Simulation summary

hydrogen interstitial (H_i) in amorphous InGaZnO₄ (mean over samples, EF = E_CBM, vs. ½H₂) was studied in r2SCAN (remark: a learned potential made the glass; the activation energy is too high, to judge by measurements), where its E_form,min + E_mig (long-range), charge +1 equals 0.11 eV.